- ordered W0.75Mo0.25S1.5Te0.5 (space group P3m1), neutral Te vacancy (VTe) (next to 3 W), cell size N_atoms = 36: HSE06+D3(BJ) computed electronic gap between occupied and empty levels 0.054 eV
- Al3Ag4 (space group Cm), (0 1 0) surface plane, 4.4-Å-thick slab: r²SCAN+D3(BJ) computed E_gap 0.00 eV
- lutetium oxyselenide (space group P63/mmc): HSE computed direct band gap 2.950 eV
- rubidium iron molybdate (space group P-3), (10-10) surface plane, 14.8-Å-thick slab: PBEsol+DMFT (remark: not the ground state) largest lasting magnetic moment of any d shell in the paramagnetic regime 4.637 Bohr magnetons, largest instantaneous d-shell magnetic moment 4.675 Bohr magnetons
- LiSbS (space group P21/m), Bi substituting for S, 1 in 8: optB88-vdW (remark: doubtful: it includes the strain energy of another functional's geometry) substitution energy 3.20 eV
- Ir5VNb4 (space group P4/mmm): r²SCAN+SOC mean atomic volume 15.4 Å³/atom
- SnHgEuS4 (space group Ama2): HSEsol largest single-site spin moment (m_max) 6.922 Bohr magnetons
- CrMg2SrN4 (space group Pmn21): SevenNet-0 (machine-learned potential) formation enthalpy -0.78 eV/atom
- B19 IrW (space group Pmma), (0 0 1) surface plane, 19.2-Å-thick slab: r²SCAN E_surf 2.65 J m-2
- TiTa2C3 (space group Pmmm): DFT-LDA DOS within ~0.4 eV of EF 0.320 states/eV per atom
- Cu2Ag3Co (space group P3m1), (11-20) surface plane, 8.2-Å-thick slab: r²SCAN E_surf 1.10 J m-2
- monoclinic wolframite scandium orthoniobate, Li substitutional on Sc (LiSc), substituted fraction x = 1/8: MACE-MPA-0 (machine-learned potential) substitution energy 6.62 eV
- Ga4AgAu3Ba2 (space group P-4m2), neutral Ba vacancy (VBa), cell size N_atoms = 30: HSEsol DOS within ~0.4 eV of EF 0.447 states/eV per atom
- YbZnSn (space group P63mc), (10-10) surface, 11.9 Å film: r²SCAN mean nearest-neighbour (NN) spacing 2.859 angstrom, height difference between the highest and lowest nuclei in the film 10.90 angstrom, shortest interatomic distance 2.747 angstrom
- AlV2 (space group I4/mmm): MS1 computed E_gap 0.00 eV
- α-ditantalum carbide (space group P-3m1), Re substitutional on Ta (ReTa), substituted fraction x = 1/18: PET-OMat-S (machine-learned potential) substitution energy 1.01 eV